MgLaNi2Zn2 (P-3m1) by HSE06 → volume 18 Å³/atom
Li2PbF6 (P-31m) by revTPSS (remark: doubtful) → hole mass (harmonic mean over directions) 6.032 m_e
Ba3Al2MoO9 (P-3m1), at 6 GPa by B3LYP+SOC → lowest optical phonon at the zone centre (negative if imaginary) 76.94 cm⁻¹
W3NbSi2C6 (P3m1) by HSE06 → energy of formation 0.4 eV/atom
TaCuGe (P63/mmc), same cell size and shape as ZrCuGe by SOGGA → density of states within about 0.2 eV of the Fermi level 0.470 states/eV per atom
AgCuIn2Te4 (I-42m) by r2SCAN → volume 32 Å³/atom
CuCrO2 (Cmcm), [100] axis strained uniaxially by -1.5% by B3PW91 → net moment 0.0 μB/atom
TiCrC2 (R3m) by r2SCAN+rVV10 → energy of formation -0.4 eV/atom
MoPt2-type WPt2, at 4 gigapascals by PET-OMAD-S (machine-learned potential) → lowest optical phonon at the zone centre (negative if imaginary) 112.9 cm⁻¹
YAgSe2 (C2/m), biaxially strained by +1% in the (010) plane, cell otherwise fixed by HSE12 → calculated smallest direct gap 3.002 eV
Co2NbSi2 (I4/mmm), under biaxial strain of +1.6% in the (100) plane by r2SCAN (remark: without LO-TO splitting) → top optical phonon 533 cm-1
CaZnAl4 (F-43m) by mBEEF → calculated band gap 0.0 eV
GaAlPSb (P-4m2) by PBEsol → mean electron mass 0.09 m_e
Ta3NbC2N2 (Pmm2) by HSE06 → calculated band gap 0.0 eV
NbCoP (P-62m) by PBEsol → lowest optical phonon at the zone centre (negative if imaginary) 162.9 cm⁻¹, resistivity from phonons at 300 K (in the basal plane) 92.47 μΩ cm, resistivity from phonons at 300 K (along c) 90.47 μΩ cm, electron-phonon coupling constant λ 0.399, electrons' mean free path at 300 K 2.728 nm
CsCaBr2Cl (Cmmm) by r2SCAN → mean electron mass 0.68 m_e